BCl2 adsorbed on Co(0001) was studied in optB88-vdW//rev-vdW-DF2 (remark: the same calculation in rev-vdW-DF2 missed its lab check), where its ΔE_f (vs. HCl(g), BH3(g), H2(g)) equals -2.68 eV.
CH2CH2OH(ads) on Cu(111) was studied in optB88-vdW//rev-vdW-DF2 (remark: the same calculation in rev-vdW-DF2 missed its lab check), where its ΔE_f (vs. CH4(g), H2O(g), H2(g)) equals 2.10 eV.
Within DD-PBE0, chlorine incorporated in place of oxygen in an amorphous InGaZnO4 network quenched at 270 kelvin per picosecond (on a fourfold O site with Ga (1.90, 2.04 Å) and In (2.12, 2.30 Å) neighbors in the pristine host, Fermi energy at the conduction band edge, with respect to ½Cl2 and ½O2) (remark: a learned potential made the glass; not checked against measurements; one site in one model) is found to have an energy of formation for charge state -1 of 3.40 eV.
Al(iPr-amd)I adsorbed on Al/Co-terminated CoAl(110) (iPr-amd: N,N'-diisopropylacetamidinate) was studied in optB88-vdW//rev-vdW-DF2 (remark: the same calculation in rev-vdW-DF2 missed its lab check; a bond is so stretched that an adsorbate may be little more than its pieces; some starts fell apart, so it may be short-lived), where its formation energy relative to Al(s), CH4(g), NH3(g), HI(g) and H2(g) equals 1.23 eV.
CHC(C)C(ads) on Ru(10-15) was studied in r2SCAN+rVV10//rev-vdW-DF2 (remark: the same calculation in rev-vdW-DF2 missed its lab check), where its formation energy with CH4(g) and H2(g) as reference states equals 5.61 eV.
Within rev-vdW-DF2, CF3CCHC(CF3)O on the Al-terminated (001) surface of θ-phase CuAl2 (remark: this method missed its lab check; the surface itself rearranges; some starts fell apart, so it may be short-lived) is found to have a ΔE_form (ref. H2O(g), CH4(g), HF(g), H2(g)) of 7.12 eV.
adsorbed Al(CH3CH(CH2)CH3) fragment on the mixed Al–Ni-terminated (110) facet of NiAl was studied in RPBE//rev-vdW-DF2 (remark: the same calculation in rev-vdW-DF2 missed its lab check), where its E_f [reference phases: Al(s), CH4(g), H2(g)] equals 2.50 eV.
Sc(C2H4)Cp2 adsorbed on Al/Sc-terminated Al3Sc(111) was studied in r2SCAN+rVV10//rev-vdW-DF2 (remark: the same calculation in rev-vdW-DF2 missed its lab check), where its E_f [reference phases: Sc(s), CH4(g), H2(g)] equals 11.13 eV.
Mo((CH3)3CN)(N(CH3)2)2 adsorbed on Mo(111) was studied in rev-vdW-DF2 (remark: this method missed its lab check), where its formation energy relative to Mo(s), CH4(g), NH3(g) and H2(g) equals 2.65 eV.
Within r2SCAN+rVV10//rev-vdW-DF2, Ru(CH3CH(CH2)CH3)Cl3(ads) on RuAl(100) (Al termination) (remark: the same calculation in rev-vdW-DF2 missed its lab check) is found to have a formation energy relative to Ru(s), CH4(g), HCl(g) and H2(g) of -1.69 eV.
the F_O defect in amorphous In2O3 (O site initially coordinated by four In (2.17, 2.18, 2.29, 2.37 Å), Fermi level at the CBM, chemical potentials from ½F2 and ½O2) was studied in HISS (remark: a learned potential made the glass; not checked against measurements; one site in one model), where its energy of formation for charge state +1 equals -2.04 eV and its energy of formation for charge state -1 equals 0.57 eV.
Within rev-vdW-DF2, CCHCHCHC adsorbed on Si-terminated Mo3Si(110) (remark: this method missed its lab check) is found to have a formation energy with CH4(g) and H2(g) as reference states of 6.04 eV.
interstitial F in amorphous In-Ga oxide (In:Ga = 1:5) (at a site where it rests at charge -1 as a fluoride ion, with F bonded to Ga at 1.96 Å, In at 2.22 Å, Fermi level at the conduction band minimum, against ½F2) was studied in hybrid DFT (HSE06) (remark: a learned potential made the glass; not checked against measurements; one site in one model), where its energy of formation for charge state -1 equals -3.09 eV.
NiF adsorbed on Ni/Si-terminated NiSi(111) was studied in optB88-vdW//rev-vdW-DF2 (remark: the same calculation in rev-vdW-DF2 missed its lab check; a bond is so stretched that an adsorbate may be little more than its pieces; some starts fell apart, so it may be short-lived), where its E_f [reference phases: Ni(s), HF(g), H2(g)] equals -1.34 eV.
Within HISS, near-interface oxygen vacancy in a-Al2O3/a-SiO2 (2.1 Å inside amorphous Al2O3 from interface 1, site with 3 bonds to Al, E_F set at E_V of amorphous Al2O3, exchange with O2 molecules) (remark: one site in one model; an unsure charge correction; a lower structure may be missing; not checked against measurements) is found to have a formation energy for a defect charge of +2 of -2.45 eV.
Within rev-vdW-DF2, BCl2(ads) on Ni(111) (remark: this method missed its lab check) is found to have a ΔE_f (vs. HCl(g), BH3(g), H2(g)) of -2.88 eV.
Within optB88-vdW//rev-vdW-DF2, Ta(C2H5)F4 on Al-terminated Al3Ta(110) (remark: the same calculation in rev-vdW-DF2 missed its lab check; some starts fell apart, so it may be short-lived) is found to have a formation energy relative to Ta(s), CH4(g), HF(g) and H2(g) of -5.37 eV.
CCCO adsorbed on Rh(211) was studied in optB88-vdW//rev-vdW-DF2 (remark: the same calculation in rev-vdW-DF2 missed its lab check), where its ΔE_f (vs. CH4(g), H2O(g), H2(g)) equals 3.84 eV.
Within hybrid DFT (HSE06), F-doped amorphous In-Zn-O (one F_O, In:Zn = 2:1) (on O site, pre-defect bond distances 2.09 Å to Zn and 2.15/2.17/2.21 Å to In, E_C − E_F = 0, w.r.t. ½F2 and ½O2) (remark: a learned potential made the glass; not checked against measurements; one site in one model) is found to have an energy of formation for charge state +1 of -1.47 eV.
surface-bound NH on silicon-terminated C54-TiSi2(111) was studied in r2SCAN+rVV10//rev-vdW-DF2 (remark: the same calculation in rev-vdW-DF2 missed its lab check), where its formation energy with NH3(g) and H2(g) as reference states equals -0.44 eV.
Ir(111) with adsorbed BHOC(CF3)(CHC(CF3)(O)) was studied in r2SCAN+rVV10//rev-vdW-DF2 (remark: the same calculation in rev-vdW-DF2 missed its lab check; some starts fell apart, so it may be short-lived), where its formation energy referenced to gas-phase BH3, H2O, CH4, HF and H2 equals 6.40 eV.
Within DD-PBE0, the O2 interstitial in amorphous In-Ga oxide with a cation ratio of In:Ga = 1:2 (cavity-adjacent position occupied in the 0 charge state by spin-triplet O2, both O atoms uncoordinated by metal, ε_F at the CBM, chemical potential taken from O2 gas) (remark: a learned potential made the glass; not checked against measurements, and a related check on crystals missed; without dispersion; one site in one model) is found to have an energy of formation for charge state 0 of 1.63 eV, an energy of formation for charge state -1 of 0.09 eV and an energy of formation for charge state -2 of -1.13 eV.
Within HISS, F on O's site in amorphous In-Zn oxide (In:Zn = 1:3) (at an O site originally bonded to Zn at 1.96 Å, Zn at 1.96 Å, Zn at 2.00 Å, Zn at 2.05 Å, Fermi level at the conduction band minimum, against ½F2 and ½O2) (remark: a learned potential made the glass; not checked against measurements; one site in one model) is found to have an energy of formation for charge state +1 of -0.60 eV.
SiCl2F adsorbed on Si-terminated HfSi(210) (axes b < c < a) was studied in r2SCAN+rVV10//rev-vdW-DF2 (remark: the same calculation in rev-vdW-DF2 missed its lab check), where its ΔE_form (ref. HF(g), SiH4(g), HCl(g), H2(g)) equals -4.71 eV.